Calculated properties

r2SCAN+rVV10 predicts that SrCaBi3 (space group Pnna) has a Sr 4d projected DOS at the Fermi level (states/eV per Sr atom) of 0.13, a Ca 3d projected DOS at the Fermi level (states/eV per Ca atom) of 0.10, a Bi 6s projected DOS at the Fermi level (states/eV per Bi atom) of 0.025 and a Bi 6p projected DOS at the Fermi level (states/eV per Bi atom) of 0.30.